F<sub>2</sub>O<sub>3</sub>Te<sub>2</sub> in P-1, no. 2 by r2SCAN+rVV10 -> volume 14.2 A^3/atom